Calculated properties

An O atom (neighbours Zn at 1.97 Å (which has 4 O), In at 2.03 Å (4 O), In at 2.15 Å (6 O)) in low-density non-crystalline InGaZnO4 (mass density 4.75 g/cm³) (sample 3, generated by quenching, no defect introduced, smeared by 1 eV, energy axis anchored to the peak position measured for ZnO) was studied in LAK with a full core hole on r2SCAN geometries (remark: not checked against measurements; a learned potential made the glass), where its O K-edge XAS peak cross-section (1st of 3 peaks) equals 0.86 Mb, its X-ray absorption cross-section σ at the 2nd of 3 O K-edge peaks equals 0.78 Mb and its O K-edge absorption cross section at the 3rd of 3 peaks equals 0.37 Mb.
Within transition-state theory on optB88-vdW//r2SCAN+rVV10, the reaction [C4H10O3P]* + Mo(PhEt)2 → [C4H10O3P]Mo(PhEt)* + PhEt (Mo(PhEt)2 = bis(ethylbenzene)molybdenum) at a full inhibitor layer of butylphosphonic acid (bound by BuPO3H2 + OH* → PC4H10O3* + H2O; 5.4 per nm²), less one molecule per cell, on amorphous Al2O3 film surface with an areal OH density of 7.2/nm² (A = 1.11 nm², P = 10 Pa) (remark: not checked against measurements; from a constrained structure, not a true saddle; one patch of a glass that a learned potential made; the products lie above the transition state; the reference layer relaxed to a lower form; the slab has a lower form; with estimated vibrations) is found to have a base-10 logarithm of the reactive sticking coefficient, 250 °C of -22.1.
cleavage of hydrogen from surface-bound SiH2Cl2, with SiHCl2 and H both staying adsorbed, on NiSi2(111) terminated by silicon was studied in optB88-vdW//rev-vdW-DF2 (remark: not checked against measurements), where its reaction energy with each species adsorbed separately equals -0.75 eV.
Sc on Si's site in diamond cubic Si (space group Fd-3m) (charge -1, no free-carrier scattering, 1e20 defects/cm³) was studied in r2SCAN + T-matrix and Boltzmann transport (remark: this method missed its lab check on dopants that give free carriers; its structure depends on the supercell's size), where its mean phonon-defect scattering rate τ⁻¹ at a frequency of 1 THz equals 0.61 ns⁻¹, its mean phonon-defect scattering rate τ⁻¹ at a frequency of 1.5 THz equals 4.2 ns⁻¹, its mean phonon-defect scattering rate τ⁻¹ at a frequency of 2 THz equals 60 ns⁻¹, its mean phonon-defect scattering rate τ⁻¹ at a frequency of 3 THz equals 140 ns⁻¹, its mean phonon-defect scattering rate τ⁻¹ at a frequency of 4 THz equals 230 ns⁻¹ and its mean phonon-defect scattering rate τ⁻¹ at a frequency of 6 THz equals 130 ns⁻¹.
Within rev-vdW-DF2, CH3C(O)CHC(CH2)O(ads) on NiSi(111) with Ni/Si termination (remark: this method missed its lab check) is found to have a reaction energy to form it from the gases CH4, H2O and H2 of 3.44 eV.
the reaction MoO2I2(g) + 2/3 NH3(g) → Mo(s) + 1/3 N2(g) + O2(g) + 2 HI(g) was studied in optB88-vdW//rev-vdW-DF2 (remark: this method missed its lab check, putting depositions too far uphill), where its ΔE_elec of reaction equals 6.20 eV, its reaction free energy at 200 °C with each gas at 1 bar equals 4.92 eV, its reaction free energy at 300 °C with each gas at 1 bar equals 4.71 eV and its reaction free energy at 400 °C with each gas at 1 bar equals 4.49 eV.
Within harmonic transition-state theory on RPBE//rev-vdW-DF2, CH3C(N)NC* → CH3CN* + CN* on Al/Co-terminated CoAl(110) is found to have a log10(k_rev/s⁻¹) at 300 °C, per site at unit coverages of 1.9.
the reaction Ni(C2H5)Cl* → NiCl* + C2H5* on Ni(111) was studied in r2SCAN+rVV10//rev-vdW-DF2 (remark: this method puts whole depositions too far uphill), where its reaction energy with each species adsorbed separately equals 0.27 eV.